Computed values

InPS3 [Immm, orthorhombic] by rev-vdW-DF2 (remark: doubtful) => average electron effective mass 0.85 m0
Cr2N5Nb3 [C2/m, monoclinic], +2.4% biaxial strain in the (100) plane by DFT (PBE) => largest N–ligand distance in the first coordination shell 2.258 Å, strain component in the direction normal to (100) -1.911 %
Sc3Al2N5 [C2/m] by DFT (PBEsol) => average electron effective mass 0.30 m0
CaCdZn6S8 [P-42m] by SevenNet-0 (machine-learned potential) => C44 26.29 GPa, Hill-averaged Poisson ratio 0.350, longitudinal wave velocity of the polycrystalline aggregate 4.918 km s⁻¹, shear sound speed (polycrystalline) 2.360 km s⁻¹, Debye temperature (elastic) 281.1 K
Sn3SiO8 [P2/m], at 20 GPa by GLLB-SC => calculated band-gap energy 4.90 eV
moissanite-6H (silicon carbide), started as P63mc by DFT (PBEsol) => ΔH_f -0.27 eV atom⁻¹; vs lab value: formation enthalpy -65.2 kJ/mol, or -0.338 eV/atom (6H, 298 K)
CaMgHfGe2 [Cmmm], +2% biaxial strain in the (001) plane by DFT (PBEsol) => volume 20.7 Å³ per atom
CCdSeZr [P3m1, trigonal] by HSE06 hybrid DFT => calculated band-gap energy 1.55 eV
WCrO6 [P6/mmm] by DFT-LDA => volume 13.7 Å³ per atom
C4NbTi3 [R-3m, rhombohedral], -2% biaxial strain in the (0001) plane by GFN1-xTB (tight binding) => E_strained − E_unstrained 11.35 meV/atom, mean in-plane stress σ_∥ (positive = tensile) -10.21 GPa
AlAs3P2Sb4 [I-4m2, tetragonal] by AM05 => calculated band-gap energy 0.00 eV
ordered In0.5Ga0.5As0.5Sb0.5 [P3m1, trigonal] by DFT (PBE) => volume 30.0 Å³ per atom